- amorphous HfO2 with 6.7 F per nm², Si atom (in Cl5Si2; bonded to 3 Cl and Si) of reacted Si2Cl6 (split into Cl5FSi2 (with F from the slab, on Hf) and Cl (on Hf)), coverage 0.84 per nm²: r2SCAN+rVV10 (remark: one small patch, and a learned potential made the glass; the surface is metastable, as it has a lower form; other products may be lower) shortest Si-Cl bond distance 2.02 Å, longest Si-Cl bond distance 2.04 Å, internuclear distance of the silicon-silicon bond 2.34 Å, height h above the top non-H atom of the adsorbate-free slab 1.1 Å
- GaAs(110) (clean surface), N atom (in FN; bonded to F, and to As and Ga of the surface) of reacted NF3 (split into FN (on As and Ga) and 2 × F (on Ga)), adsorbate coverage of 0.74 per nm²: r2SCAN ΔSCF on r2SCAN+rVV10 geometries (remark: not checked against measurements; other products may be lower; less sure, as electrons probably drifted into a level that the hole pulls down) N 1s core-level shift with respect to N bound to 3 F atoms in gaseous NF3 -10.17 eV, electronic relaxation part of the nitrogen 1s XPS shift, referenced to N attached to 3 F in NF3 vapour -5.53 eV
- reaction Ir(C2H4)2(acac)* → Ir(C2H4)(acac)* + C2H4* on Ir(111) precovered with 7.4 O per nm², 1.61 nm² cell, acac: acetylacetonate: rev-vdW-DF2 d(Ir–C) at the transition state for the bond being cleaved 3.17 Å, absolute value of the transition-state imaginary frequency, frozen slab 55 cm-1, net Bader charge on the adsorbate in the activated complex 0.19 e, ΔZPE‡ (forward) -0.10 eV
- reaction of HCl with Cd(OH)(H2O)2–SeH (model compound for CdSe) that cleaves the Cd–Se linkage in aqueous solution, pathway with the new ligand coordinating to the metal first, 3 additional explicit waters, preformed etchant complex at 1 mol/L: LC-ωPBE-D3(BJ)/SMD//B3LYP-D4 (remark: this method missed its lab check; includes the metal's uptake of water; the metal may hold too few waters) G_rel of the reactant complex (RC) at 25 °C, with the infinitely separated reactants set to zero -70.3 kJ/mol, free energy of TS1 (forming Cd-Cl, breaking Cd-O) relative to isolated reactants at 25 °C -59.0 kJ/mol, Gibbs free energy change from the separated reactants to the bond-intact intermediate bearing a new non-water ligand on the metal center at 25 °C -85.3 kJ/mol, Gibbs free energy of TS2 (Cd–Se bond cleavage) relative to the separated reactants at 25 °C -36.2 kJ/mol, Gibbs free energy change from the separated reactants to the product complex at 25 °C -44.7 kJ/mol
- Ge-I, Pt on a lattice site, at the measured lattice, charge 0, atom: Ge with 1 Pt at 2.39 Å and 3 Ge at 2.44 to 2.49 Å, 2.4 Å from the defect: r2SCAN ΔSCF (remark: such values missed their lab check; the ground state's spin is unsure; one k-point can split like atoms by about 0.3 eV) initial-state contribution to the Ge 2p core-level shift relative to the perfect crystal -0.04 eV
- amorphous ternary oxide containing gallium and zinc in a mole ratio of 1 to 5, O atom (bonded to 1 Ga and 2 Zn; 1.90 Å from the defect) at interstitial H (charge +1; as a hydroxyl; nearest metals Zn at 2.4 Å, Zn at 2.5 Å, Zn at 2.6 Å, Zn at 2.6 Å and Ga at 2.8 Å): LAK on r2SCAN geometries (remark: such values missed their lab check; a learned potential made the glass) C_Q(¹⁷O) 4.85 MHz
- AlN(0001) with a 3:4 F:top-layer Al ratio, after substitution of 6.0 N nm⁻² by 3 F apiece, reaction N(surface) + 3/2 F2(g) → 3 F(surface) + 1/2 N2(g), 1.00 nm^2 surface supercell: r2SCAN+rVV10 (remark: not checked against measurements; a rebuilt layer, which a real surface needn't reach; the polar slab has an unscreened field) ΔEr averaged over coverage from 0 to this value -11.94 eV
- the gas-phase ligand exchange Hf(N(CH3)2)4 + SiCl4 → Hf(N(CH3)2)3Cl + SiCl3N(CH3)2: r2SCAN-D4//ωB97X-D3(BJ) (remark: not checked against measurements) enthalpy of reaction at 298 K -107.6 kJ/mol